DFT results

Formula & Space group & System & Theory & Specific surface energy [J m-2] \\
\hline
Co₂B(101) slab & I4/mcm, No. 140 & thickness t = 7.9 Å & PBEsol & 3.14 \\
Mg3ZnO4 & C2/m & (010) surface, 7.6 Å film & rigid-ion Morse (force field) & 2.00 \\
WTiN₂(101̄0) slab & P3̄m1, No. 164 & thickness t = 7.3 Å & PET-OMat-S (machine-learned potential) & 1.65 \\
NiAgIn₄(100) slab & I422, No. 97 & thickness t = 10.0 Å & PBEsol & 0.68 \\